DFT results

formula; case; method; mean H–Be distance (defect H to 3 Be neighbours) [Å]
bromellite (beryllia); point defect H_i, defect charge -1, point group C3v; HSE06 at r2SCAN's lattice; 1.431